{"compound": "Hf3TiSSe7", "space_group": "P3m1", "system": "neutral Li interstitial, 36-atom cell", "method": "rVV10", "DOS near EF (about ±0.4 eV) [states/eV per atom]": 0.293}
{"compound": "MgTlF3", "space_group": "Pm-3m", "system": "neutral Tl interstitial, 40-atom cell", "method": "PBE0", "remark": "doubtful", "net spin magnetic moment per cell [μ_B]": 0.000, "largest local magnetic moment (spin contribution) [μ_B]": 0.000}